r2SCAN run on SmVO4 (I41/a) finished: average on-site IFC (Sm) = 195 N/m, average on-site IFC (V) = 737 N/m, average on-site IFC (O) = 231 N/m
r2SCAN run on BaCaTi2O6 (Amm2) finished: second-order elastic constant C44 = 75.0 GPa, second-order elastic constant C55 = 82.4 GPa, second-order elastic constant C66 = 103 GPa
r2SCAN run on magnesium cadmium zinc oxide (Mg30CdZnO32) (P4/mmm, #123), at 600 K finished: phonon thermal conductivity in the a direction inside one 100 nm grain = 6.7 W/m·K, grain-interior phonon thermal conductivity parallel to b at 100 nm grain size = 6.7 W/m·K, lattice thermal conductivity along the c axis within a single 100 nm grain = 6.4 W/m·K
r²SCAN with spin–orbit coupling run on strontium yttrium copper selenide (SrYCuSe3) (Cmcm, #63) finished: intrinsic Seebeck coefficient at 600 K = -304 μV/K, intrinsic Seebeck coefficient at 900 K = -267 μV/K
r2SCAN run on SrZn(OH)4·H2O (P-1, #2) finished: average frequency weighted by the Sr partial VDOS = 131 cm⁻¹, average frequency weighted by the Zn partial VDOS = 175 cm⁻¹, average frequency weighted by the O partial VDOS = 374 cm⁻¹, average frequency weighted by the H partial VDOS = 1647 cm⁻¹
r²SCAN+U and HSE06 run on magnesium chromium oxide (MgCrO3) (P-1, #2) finished: total (electronic + ionic) dielectric constant = 15.3
r²SCAN with spin–orbit coupling run on barium magnesium fluoride (BaMgF4) (Cmc2_1, #36), positive charge carriers (holes) (remark: The holes are so heavy that they may hop rather than move in bands, which the calculation assumes) finished: absolute Seebeck coefficient S(T = 300 K) at doping level N = 1e+18 cm⁻³ = 860 μV/K, absolute Seebeck coefficient S(T = 300 K) at doping level N = 1e+19 cm⁻³ = 661 μV/K, absolute Seebeck coefficient S(T = 300 K) at doping level N = 1e+20 cm⁻³ = 463 μV/K, absolute Seebeck coefficient S(T = 300 K) at doping level N = 1e+21 cm⁻³ = 264 μV/K
r2SCAN run on calcium tin nitride (CaSnN2) (R-3m, #166), at 300 K finished: median mean free path of heat carriers = 37 nm, median phonon group velocity (heat-carrying modes) = 3.8 km s⁻¹, κ-weighted median phonon relaxation time = 9.7 ps
r²SCAN+U run on yttrium magnesium manganese oxide (Y4MgMn3O12) (P-1, #2) (remark: without LO-TO splitting) finished: highest phonon wavenumber at q = 0 (without LO–TO splitting) = 636 cm⁻¹
r²SCAN+rVV10 and r²SCAN run on silver indium tin selenide (AgInSnSe4) (I-4, #82) finished: maximum thickness-shear electromechanical coupling coefficient k² = 2.0 %, maximum e_31,f of a clamped film = 0.22 C/m², (e_31,f²/ε)_max = 0.45 GPa
r2SCAN run on FeAsSe (P2_1/c, #14) finished: strongest IR peak position = 290 cm⁻¹, IR intensity of the most intense mode = 820 km/mol, total integrated IR intensity = 2404 km/mol, highest polar LO phonon frequency = 374 cm⁻¹
r2SCAN run on ZrSnO4 (C2/c) finished: ion-clamped dielectric constant = 4.70, ionic dielectric constant = 16.8, index of refraction = 2.17, birefringence = 0.097, sub-gap reflectivity R = 0.136, electronic polarizability = 9.07 Å³ per formula unit